DFT results

Q: What does r2SCAN+D3(BJ) give for VWTa2S8 in Pmm2?
A: The density of states within about 0.4 eV of the Fermi level is 0.292 states/eV per atom and the largest spin moment on one atom is 1.307 μB.

Task: estimate the SG4 result for BiCuPd6 in P4/mmm.
Answer: density of states within about 0.4 eV of the Fermi level 0.934 states/eV per atom

Q: What does PBEsol give for Au9CuAg2 in Cmmm?
A: The density of states within about 0.4 eV of the Fermi level is 0.269 states/eV per atom, the shear modulus (Hill average) is 31.04 GPa, the Young's modulus (Hill average) is 87.61 GPa, the highest zone-centre vibration of the computed cell is 173.9 cm⁻¹, the energy of mixing from Au3Cu and Au3Ag in the P4/mmm structure is 15.34 meV/atom and the Poisson's ratio (Hill average) is 0.411.

Task: estimate the LDA result for VMoW2Te8 in Pmm2.
Answer: density of states within about 0.4 eV of the Fermi level 0.417 states/eV per atom, spin polarisation near the Fermi level -7.01 % and largest spin moment on one atom 0.465 μB

Task: estimate the r2SCAN result for neutral Va_Fe in Co2Fe in P4/mmm (supercell of 24 atoms).
Answer: density of states within about 0.4 eV of the Fermi level 0.656 states/eV per atom, spin polarisation near the Fermi level -60.12 %, net spin moment of the cell 50.02 μB and largest spin moment on one atom 3.034 μB

Task: estimate the HSE06 result for In3Ru2Sc3 in P-62m.
Answer: density of states within about 0.4 eV of the Fermi level 0.502 states/eV per atom

Task: estimate the r2SCAN result for neutral Mo_Se (site 4 of 6) in Mo3NbSe6Te2 in P3m1 (supercell of 36 atoms) (remark: doubtful: the cells may differ in a second way, such as a distortion that only some of them made, so their differences needn't come from the stated change).
Answer: density of states within about 0.4 eV of the Fermi level 0.189 states/eV per atom

Q: What does optB88-vdW give for La4P3F in Cmmm?
A: The density of states within about 0.4 eV of the Fermi level is 0.387 states/eV per atom.

Task: estimate the r2SCAN+SOC result for AlPtLi2 in F-43m (remark: doubtful).
Answer: density of states within about 0.4 eV of the Fermi level 0.323 states/eV per atom

Q: What does HSE12 give for Ga3ZnY4 in Pmm2?
A: The density of states within about 0.4 eV of the Fermi level is 0.530 states/eV per atom.

Task: estimate the HISS result for neutral Ir_Co (next to 12 Co) in Co7Ir in Fm-3m (supercell of 32 atoms).
Answer: density of states within about 0.4 eV of the Fermi level 0.232 states/eV per atom, spin polarisation near the Fermi level -41.41 % and largest spin moment on one atom 2.209 μB

Q: What does HSE03 give for neutral Va_Au in AuSrSi in P3m1 (supercell of 54 atoms)?
A: The density of states within about 0.4 eV of the Fermi level is 0.488 states/eV per atom.

Q: What does PBEsol give for neutral Ni_Mn in Ni7Pt2FeMn2 in Cmmm (supercell of 24 atoms)?
A: The density of states within about 0.4 eV of the Fermi level is 1.077 states/eV per atom, the spin polarisation near the Fermi level is -20.79 %, the net spin moment of the cell is 26.02 μB and the largest spin moment on one atom is 3.300 μB.

Task: estimate the HSE06 result for CoLaC2 in Amm2.
Answer: density of states within about 0.4 eV of the Fermi level 0.115 states/eV per atom

Q: What does PBEsol give for ZnAgHf in P-62m?
A: The density of states within about 0.4 eV of the Fermi level is 0.533 states/eV per atom.

Task: estimate the optB88-vdW result for Ta2ZrSi2 in P4/mbm.
Answer: density of states within about 0.4 eV of the Fermi level 0.347 states/eV per atom

Task: estimate the r2SCAN result for Mn_Ta in D022 Al3Ta in I4/mmm (20% Mn substitution).
Answer: density of states within about 0.4 eV of the Fermi level 0.184 states/eV per atom, spin polarisation near the Fermi level -12.25 %, net spin moment of the cell 2.381 μB and largest spin moment on one atom 2.964 μB

Task: estimate the PBEsol result for a neutral Mo-on-W antisite (site 3 of 3) in NbW6Mo in P4/mmm (32-atom cell).
Answer: density of states within about 0.4 eV of the Fermi level 0.441 states/eV per atom

Q: What does PBEsol give for neutral As_N in Al2In2NAs3 in Amm2 (supercell of 32 atoms)?
A: The density of states within about 0.4 eV of the Fermi level is 0.126 states/eV per atom.

Q: What does HSE03 give for Sc_Nb (4-fold site) in Nb5Si3 in Fmmm (site fraction 1/20)?
A: The density of states within about 0.4 eV of the Fermi level is 0.293 states/eV per atom.

Q: What does r2SCAN give for Fe8V4Y in I4/mmm (remark: doubtful)?
A: The density of states within about 0.4 eV of the Fermi level is 0.774 states/eV per atom, the spin polarisation near the Fermi level is 1.63 % and the largest spin moment on one atom is 2.280 μB.

Task: estimate the LDA result for CoSeBr in Pmmn.
Answer: density of states within about 0.4 eV of the Fermi level 0.771 states/eV per atom and largest spin moment on one atom 0.001 μB

Task: estimate the HSE06 result for Al5Co4V in P4/mmm.
Answer: density of states within about 0.4 eV of the Fermi level 0.268 states/eV per atom

Q: What does r2SCAN+rVV10 give for Co8V in I4/mmm (remark: doubtful)?
A: The density of states within about 0.4 eV of the Fermi level is 0.815 states/eV per atom, the spin polarisation near the Fermi level is -60.63 % and the largest spin moment on one atom is 1.762 μB.

Task: estimate the PBEsol result for Nb3CN2 in Immm.
Answer: density of states within about 0.4 eV of the Fermi level 0.426 states/eV per atom

Q: What does rSCAN give for neutral Pd_Ta in AuPd9Ta2 in P4/mmm (supercell of 24 atoms)?
A: The density of states within about 0.4 eV of the Fermi level is 0.637 states/eV per atom.

Task: estimate the r2SCAN+D3(BJ) result for VMo2TaS8 in P-6m2.
Answer: density of states within about 0.4 eV of the Fermi level 0.217 states/eV per atom, spin polarisation near the Fermi level -24.12 % and largest spin moment on one atom 1.098 μB

Q: What does PBEsol give for neutral Bi_Y in Bi3Y4 in I-43d (supercell of 28 atoms)?
A: The density of states within about 0.4 eV of the Fermi level is 0.848 states/eV per atom.

Task: estimate the r2SCAN result for Hf_Ti in AlNbTiC in P-3m1 (12.5% Hf substitution).
Answer: density of states within about 0.4 eV of the Fermi level 0.328 states/eV per atom

Task: estimate the LDA result for RhSr3N3 in P6_3/m.
Answer: density of states within about 0.4 eV of the Fermi level 0.634 states/eV per atom

Q: What does HSE06 give for AuPdSrAsSb in P4/nmm?
A: The density of states within about 0.4 eV of the Fermi level is 0.339 states/eV per atom.

Task: estimate the SCAN result for TiTa3W2N6 in P3m1.
Answer: density of states within about 0.4 eV of the Fermi level 0.316 states/eV per atom, spin polarisation near the Fermi level -18.05 % and largest spin moment on one atom 0.292 μB